Si–N bond cleavage in Si(NHSiH3)F2-NHSiH3 (a silicon nitride cluster model) by OH⁻ with N(CH3)4⁺ in aqueous solution, 3 further explicit waters, etchant at 1 mol/L, its parts already together, an alternative to the lowest path found, associative path / LC-ωPBE-D3(BJ)/SMD//B3LYP-D4 (remark: this method missed its lab check; the vibrations don't confirm a saddle; ωB97M-V's Si-N barriers are far below those from measured etch rates) / Gibbs energy barrier at 25 °C (largest rise from the reactants or any minimum reached first) 49.4 kJ/mol
gaseous Mg(EtCp)2, name: bis(ethylcyclopentadienyl)magnesium / G0W0@ωB97X-D3(BJ)//ωB97X-D3(BJ) (remark: not checked against measurements) / binding energy of occupied level 14 (counted from the highest, with levels of like energy grouped) 17.4 eV / binding energy of occupied level 15 (counted from the highest, with levels of like energy grouped) 17.8 eV / binding energy of occupied level 16 (counted from the highest, with levels of like energy grouped) 20.3 eV / binding energy of occupied level 17 (counted from the highest, with levels of like energy grouped) 22.1 eV / binding energy of occupied level 18 (counted from the highest, with levels of like energy grouped) 24.5 eV / binding energy of occupied level 19 (counted from the highest, with levels of like energy grouped) 26.6 eV
otherwise H-covered Si(001)-2×1, reaction Ga(CH3)2* + H* → GaCH3* + CH4(g) (elimination from an adsorbed fragment; the group's CH3 leaves with the other site's H) at the two atoms of one dimer (Ge-Ga(CH3)2 and Ge-H), 2.36 nm² cell / r2SCAN+rVV10 (remark: its k-points omit Γ, so the gap may be too wide) / lowest unoccupied level of the slab (after the step, with any gaseous product gone, relative to vacuum) -3.21 eV
SiO2 film on the Si(001) substrate, Si dangling bond (backed by three Si, a model of the Pb1 centre) with added Br (charge 0; at the interface; nearest its centre are Br at 1.1 Å, Si at 1.1 Å and Si at 2.6 Å) in a stack / PBEsol on HSE06 geometries (remark: atoms' shifts narrowly missed their lab check; one small model of the interface) / initial-state Si 2p binding-energy shift caused by the defect (one atom 4.2 Å from the defect's centre) -0.03 eV / initial-state O 1s binding-energy shift caused by the defect (one atom 4.2 Å from the defect's centre) 0.02 eV / initial-state Si 2p binding-energy shift caused by the defect (one atom 4.4 Å from the defect's centre) -0.08 eV / initial-state Si 2p binding-energy shift caused by the defect (one atom 4.5 Å from the defect's centre) 0.04 eV
amorphous In-Zn-O with In:Zn = 1:3, Zn atom (bonded to 3 O; to 4 O without the defect; 1.55 Å from the defect) at an O vacancy (charge 0; the missing O was bonded to 1 In and 3 Zn; nearest metals Zn at 1.6 Å, Zn at 1.8 Å, Zn at 1.8 Å, In at 2.6 Å and Zn at 3.1 Å) / HSE06 on r2SCAN geometries (remark: such values missed their lab check; a learned potential made the glass) / quadrupole coupling C_Q of ⁶⁷Zn 13.9 MHz
wurtzite-type Al0.75Sc0.25N containing Hf at 6.25% of cation sites and charge-balancing cation vacancies at 2.08% of cation sites, (0001) film at -2% biaxial strain, one quasi-random Al32Sc12Hf3N48 cell, lowest unconstrained path found for polarization reversal in 48 formula units / r2SCAN+rVV10 / volume per cation site (at the transition state) 22.64 Å³ / c/a ratio (at the transition state) 1.584 / calculated band gap (at the transition state) 2.63 eV
bare Co(0001), C atom (bonded to 2 N, and to Co of the surface) of intact adsorbed 1,3-dimethylimidazol-2-ylidene, coverage 1.19 per nm² / r2SCAN ΔSCF on r2SCAN+rVV10 geometries (remark: not checked against measurements) / core-level C 1s binding-energy shift (relative to C bonded to 2 N in gaseous IMe, after adding the adsorbate-free surface's work function) 0.53 eV / initial-state part of the C 1s shift (relative to C bonded to 2 N in gaseous IMe, after adding the adsorbate-free surface's work function) 3.25 eV / final-state (screening) part of the C 1s shift (relative to C bonded to 2 N in gaseous IMe, after adding the adsorbate-free surface's work function) -2.72 eV
reaction Me-amd* → CH3NC(CH3)NCH2* + H* on Al-terminated NiAl(100), Me-amd: N,N'-dimethylacetamidinate / rev-vdW-DF2 / C-H distance in the transition state (breaking bond) 1.66 Å / magnitude of the transition state's imaginary frequency (rigid slab) 685 cm-1 / net Bader charge on the adsorbate in the transition state -2.42 e / zero-point correction to the forward barrier -0.16 eV
amorphous In-Zn-O with In:Zn = 5:1, O atom (bonded to 2 In and 2 Zn; to 3 In and 1 Zn without the defect; 3.65 Å from the defect) at interstitial H (charge -1; as a hydroxyl; nearest metals In at 2.6 Å, In at 2.7 Å, In at 2.7 Å, In at 3.0 Å and In at 3.1 Å) / r2SCAN (remark: such values missed their lab check; a learned potential made the glass; it may ionize in a larger cell; metals trap two of the electrons, and in HSE06 such forms are almost never as stable as charge +1; includes a lasting rearrangement of the glass) / quadrupole coupling C_Q of ¹⁷O 1.98 MHz / field-gradient asymmetry η 0.46
the reaction Rh(EtCp)(cod)* → Rh(cyclo[C(CHCH3)CHCHCHCH])(cod)* + H* on Rh(100), cod: 1,5-cyclooctadiene / rev-vdW-DF2 (remark: this method missed its lab check) / energy of the transition state relative to the gas-phase reactant -1.73 eV
α-cristobalite SiO2(101) with 4.9 single silanols per nm², reaction La-O-H* + Ti(OMe)4 → La-O-Ti(OMe)3* + MeOH (next cycle's ligand exchange; following O-H* + LaCp3 → O-La(C5H5)2* + CpH and then O-La(C5H5)2* + H2O → O-La(C5H5)(OH)* + CpH and then O-La(C5H5)(OH)* + H2O → O-La(OH)2* + CpH; the grafted La is bonded to two O and two OH of the surface), 1.63 nm² cell / transition-state theory on rev-vdW-DF2//r2SCAN+rVV10 (remark: r2SCAN+rVV10 missed its lab check on barriers; the products lie above the transition state; the starting surface has a lower form) / log10 of the rate constant of crossing the barrier in s⁻¹ (from the adsorbed state, 100 °C) 4.7 / log10 of the rate constant of crossing the barrier in s⁻¹ (from the adsorbed state, 200 °C) 6.4 / log10 of the rate constant of crossing the barrier in s⁻¹ (from the adsorbed state, 300 °C) 7.5 / log10 of the rate constant of crossing the barrier in s⁻¹ (from the adsorbed state, 400 °C) 8.2
isolated F adatom on a 1T-HfS2 monolayer / transition-state theory on rev-vdW-DF2 with r2SCAN+rVV10's prefactor (remark: the same calculation in r2SCAN+rVV10 missed its lab check on barriers) / rate per path of hopping in the easiest direction (25 °C) 0.16 s⁻¹ / rate per path of hopping in the easiest direction (100 °C) 80 s⁻¹ / rate per path of hopping in the easiest direction (250 °C) 98000 s⁻¹ / rate per path of hopping in the easiest direction (400 °C) 5e+06 s⁻¹
c-Si, nickel–gallium complex (Ni_i–Ga_Si), net spin 1 μB at charge 0 and 0 μB at charge -1 / r2SCAN (remark: such energies were too low in their lab check) / vertical emission energy if radiative (electron capture at charge 0) 0.32 eV / vertical photoionization energy (electron release from charge -1) 0.48 eV / vertical emission energy if radiative (hole capture at charge -1) 0.29 eV / vertical photoionization energy (hole release from charge 0) 0.45 eV
amorphous 3:2:1 indium-gallium-zinc oxide, O atom (bonded to 3 In and 1 Ga; 2.68 Å from the defect) at an O vacancy holding two H (charge +2; as one H on metal and a hydroxyl; the missing O was bonded to 3 In and 1 Ga; nearest metals In at 2.1 Å, In at 2.2 Å, Ga at 2.4 Å, In at 2.4 Å and Ga at 3.7 Å) / r2SCAN (remark: such values missed their lab check; a learned potential made the glass) / quadrupole coupling C_Q of ¹⁷O 2.52 MHz / field-gradient asymmetry η 0.66
gas-phase TS for protolytic formation of RuH2F3 from RuHF4 and H2 with release of HF, quartet path, step 1 of 2 / ωB97X-D3(BJ) / magnitude of the imaginary frequency 3056 cm-1 / total Hirshfeld charge on the first reactant's atoms -0.20 e / net spin population on the first reactant's atoms 2.44
amorphous In-Zn oxide (In:Zn = 2:1), O atom (bonded to 3 In and 1 Zn; 2.60 Å from the defect) at an O vacancy (charge +2; the missing O was bonded to 4 In and 1 Zn; nearest metals Zn at 2.3 Å, In at 2.4 Å, In at 2.4 Å, In at 2.5 Å and In at 2.8 Å) / r2SCAN (remark: not checked against measurements; a learned potential made the glass; includes a lasting rearrangement of the glass; without the cell's charged background, about 0.2 eV higher per unit of positive charge; with the core hole its sign may differ) / initial-state O 1s binding-energy shift (relative to its element's mean in the defect-free film) 0.51 eV / initial-state O 1s binding-energy shift (relative to the same atom without the defect) 0.34 eV
amorphous In-Ga-O with In:Ga = 1:2, O atom (bonded to 1 In and 2 Ga; 3.18 Å from the defect) at interstitial H (charge -1; as H on metal; nearest metals In at 1.8 Å, Ga at 1.9 Å, Ga at 2.6 Å, In at 2.7 Å and Ga at 3.2 Å) / HSE06 on r2SCAN geometries (remark: such values missed their lab check; a learned potential made the glass; usually not the lowest form at this charge) / quadrupole coupling C_Q of ¹⁷O 5.03 MHz
β-Si3N4(0001) with 6.0 NH2 and 6.0 NH per nm², band of the antisymmetric Si-N stretch of NH bonded to two Si (one mode per cell) at the reacting site after the step N-H* + SiH3(NiPr2) → N-SiH3* + HNiPr2, 1.5 nm² cell / PBEsol (remark: not checked against measurements; the product may have lower forms; rough, from few k-points) / infrared intensity (per cell, summed over both in-plane directions) 28 km/mol
wurtzite AlN in P63mc, vacancy–germanium complex (v_N–Ge_Al), net spin 1 μB at charge +1 and 0 μB at charge 0 / r2SCAN (remark: such barriers missed their lab check, and real ones can be far lower) / classical capture barrier from the configuration-coordinate curves (electron capture at charge +1) 0.49 eV / Marcus capture barrier (electron capture at charge +1) 0.47 eV / classical capture barrier from the configuration-coordinate curves (hole capture at charge 0) 1.78 eV / Marcus capture barrier (hole capture at charge 0) 1.38 eV
reaction Cu(P(CH3)3)(acac)* → Cu(P(CH3)3)* + acac* on Al-terminated θ-CuAl2(001) precovered with 15.9 Al per nm², 1.83 nm² cell, acac: acetylacetonate / RPBE//rev-vdW-DF2 (remark: the saddle has no imaginary mode on a rigid slab; it binds differently on the clean surface; the clean surface's value is doubtful; the top lies below the separated reactants or products) / energy of the transition state less that on the clean surface, both relative to the gas 0.34 eV
AlH(CH3)2 + RuCl2(CO)3 → AlH(CH3)2Cl + RuCl(CO)3 reaction with all species adsorbed on Al/Ru-terminated RuAl(110) / r2SCAN+rVV10//rev-vdW-DF2 (remark: this method puts whole depositions too far uphill; the slab's lower magnetic state isn't used) / reaction energy (each species adsorbed separately) -0.34 eV
reaction Al(CH3)2Cl* → Al(CH3)Cl* + CH3* on Al-terminated γ-TiAl(110) precovered with 4.4 N(CH3)2 per nm², 1.37 nm² cell / harmonic transition-state theory on RPBE//rev-vdW-DF2 (remark: may be too fast, as any rise to the separated fragments isn't counted) / log10 of the reaction probability per collision from the gas (300 °C, if the layer doesn't block it) -32.4
amorphous In-Ga-O with In:Ga = 2:1, O atom (neighbours Ga at 1.81 Å (which has 4 O), In at 2.13 Å (5 O), In at 2.15 Å (7 O); 2.25 Å from the defect) at an O vacancy (charge +2; the missing O was bonded to 2 In and 2 Ga; nearest metals Ga at 2.2 Å, In at 2.6 Å, In at 2.7 Å, Ga at 2.7 Å and Ga at 3.4 Å) / r2SCAN with half a core hole (remark: such values missed their lab check; a learned potential made the glass) / shift of the onset of the O K-edge absorption (relative to the same atom without the defect) 0.03 eV / shift of the centroid of the O K-edge absorption (relative to the same atom without the defect) -0.41 eV
amorphous-phase Y2O3, reaction Y-O + HBr → Y-Br + H-O of one molecule with one Y-O bond, at one 2.28 Å bond picked for a low transition state and for a low product, with the attacked Y bonded to 5 O, and the leaving O to 4 Y at angles of 92°, 92° and 132° to the bond, in the product / r2SCAN+rVV10 (remark: a learned potential made the glass; other bonds change too; the molecule falls apart with no barrier; the attacked bond doesn't fully break) / distance from the attacked Y to the leaving O 2.47 Å / distance from the attacked Y to the molecule's Br 3.20 Å / distance from the molecule's Br to the transferred H 2.72 Å / distance from the leaving O to the transferred H 1.01 Å
C on Ga's site with added H near the interface of Si3N4 on the polar faces of GaN, 5.7 Å into the GaN from interface 1, the Ga face, (0001), of GaN against Si3N4 / HSE06 (remark: one site in one model; a metastable level; the passivant doesn't stay bonded at the defect; this method missed its lab check) / transition level above valence band of GaN (+2/+1) 2.41 eV / transition level above valence band of GaN (+1/0) 2.12 eV
In2O3 (Ia-3) with Bi on 3.12% of the In sites (9.5×10²⁰ cm⁻³), periodic array of neutral dopants, site beside 6 O, at the undoped r2SCAN lattice, site symmetry -3, no spin-orbit coupling / HSE06 on r2SCAN geometries (remark: not checked against measurements; another form is close in energy, and other methods may prefer it) / calculated mean energy of the impurity band in the gap (above the valence band edge) 1.23 eV / calculated bottom of the impurity band in the gap (above the valence band edge) 1.04 eV / calculated top of the impurity band in the gap (above the valence band edge) 1.24 eV / filling of the impurity band in the gap 100 % / share on Bi of the impurity band in the gap 27 % / share on Bi's neighbors of the impurity band in the gap 59 %
isolated Lu⁰–Re⁰ atom pair, lowest electronic state found, spin-unrestricted / scalar-relativistic r2SCAN (remark: spin-contaminated, so the true ground state's may differ) / net number of unpaired spins (0.5 Å apart) 0.00 / net number of unpaired spins (2 Å apart) 2
aqueous wet-etch step in which water, with help from NH3, breaks the Si-C bond of the low-k OSG model Si(OH)2F-CH3, 3 further explicit waters, etchant at 1 mol/L, associative path / ωB97M-V/SMD//B3LYP-D4 (remark: this method missed its lab check) / gas-phase electronic part of the Gibbs energy barrier at 25 °C 81.0 kJ/mol / continuum solvation part of the Gibbs energy barrier at 25 °C 14.7 kJ/mol / zero-point part of the Gibbs energy barrier at 25 °C 3.2 kJ/mol / thermal enthalpy part of the Gibbs energy barrier at 25 °C -2.4 kJ/mol / entropic (-TΔS) part of the Gibbs energy barrier at 25 °C 57.2 kJ/mol
cubic Ir in Fm-3m, vacancy-assisted calcium migration, on Ir's site, paired with a vacancy of Ir / r2SCAN (remark: this method missed its lab check on differences between solutes) / activation energy of diffusion with equilibrium vacancies 3.78 eV / activation energy of diffusion at a fixed vacancy concentration 2.12 eV
hexagonal La2O3, aluminum–aluminum complex (Al_La–Al_La), charge 0, Ci but nearly C2h symmetry, atom: the other of the defect's two Al, with 4 O and 1 Al as neighbours / r2SCAN / single-atom (Einstein) wavenumber (stiffest axis, with all other atoms held) 539 cm-1 / single-atom (Einstein) wavenumber (middle axis, with all other atoms held) 527 cm-1 / single-atom (Einstein) wavenumber (softest axis, with all other atoms held) 405 cm-1
Ru at the Ir(111)/α-Al2O3(0001) coincidence interface with Al-terminated α-Al2O3, one solute atom per 0.77 nm², matched at 3:1 surface cells, rotated by 30°, Al2O3 strained by -1.1% and -1.1% / r2SCAN (remark: not checked against measurements; an idealized interface, with no sites tried inside the Al2O3; the cell's two interfaces act on each other across the thin layer) / segregation energy from a substitutional site in bulk Ir (negative if bound) (most stable site) -0.11 eV
P on Si's site with added H near the interface of nitrided SiO2 on the polar faces of 4H-SiC, 0.7 Å into the 4H-SiC from interface 1, the Si face, (0001), of 4H-SiC against nitrided SiO2 / r2SCAN (remark: one site in one model; its depth differs with its charge; not checked against measurements) / binding energy (positive if bound) relative to a free H atom (charge +1 before and after) 1.42 eV